r²SCAN gives the N-for-C substitution in the near-interface region of SiO2 on polar-oriented 4H-SiC (interface 1 (SiO2 on the silicon face, (0001), of 4H-SiC), 3.9 Å into the 4H-SiC) (remark: one site in one model; one charge is only metastable; the same calculation in HSE06 missed its lab check) a transition level above valence band of 4H-SiC (+1/0) of 2.81 eV, a transition level above valence band of 4H-SiC (+1/-1) of 2.73 eV and a transition level above valence band of 4H-SiC (0/-1) of 2.65 eV.